Computed values

formula	symmetry	system	method	remark	result
ZrSc₇Sb₄	I-42m	-	hybrid DFT (HSE06)	-	formation energy -0.90 eV per atom
TaNbWSi₆	Fmm2	-	DFT (r2SCAN)	-	volume 14.2 Å³ per atom
CdZn3Se3Te	R3m	-	GW (G0W0 from r2SCAN)	-	calculated band gap 1.71 eV
ZnYGaSe₂STe	P1	-	DFT (PBEsol)	-	transverse speed of sound in a polycrystal 1.995 km/s; elastic Debye temperature 223.4 K
LuCoIrGe₂	I-4m2	-	hybrid DFT (HSE06)	-	volume 16.2 Å³ per atom
Cs₂AlH₅	P4/mmm	-	DFT (PBEsol)	without LO-TO splitting	highest zone-center phonon 1467 cm⁻¹
KRb₃In₄Pb₂Sn₂	I4mm	-	DFT (r2SCAN)	-	density 5.394 g/cm³; mean distance to the nearest neighbour 3.269 Å; lattice constant a 6.984 Å; lattice constant c 17.76 Å; mean distance from Rb to its 9 nearest neighbours 3.832 Å; mean distance from K to its 9 nearest neighbours 3.757 Å
PbSe₂	I4/mcm	-	MACE-MPA-0 (machine-learned potential)	without LO-TO splitting	highest zone-center phonon 203 cm⁻¹
ZnGa₄P₄S	R3m	-	DFT (PBEsol)	-	lowest optical phonon at the zone centre (negative if imaginary) 54.60 cm⁻¹
Cd4ZnTe5	R3m	-	WC	-	volume 32.6 Å³ per atom
PdRhIn₂	Fm-3m	same cell size and shape as PdNiIn₂	SCAN	-	calculated band gap 0.00 eV
NaBO₂	Cmc2₁	-1.5% strain applied along the [010] axis	hybrid DFT (HSE06)	-	longest distance from Na to its first shell of neighbours 2.394 Å; mean transverse strain 0.930 %